Formula; System; Method; Remark; Segregation energy from the ninth atomic layer to the fourth atomic layer (between the dimer rows) (negative if favourable) [eV]
clean Ge(001) 2×1; neutral S atom on Ge's site, 1.28 nm² cell; r2SCAN+rVV10; "this method missed its lab check; its electronic state is in doubt; may include the trapping of the dopant's carrier"; -0.32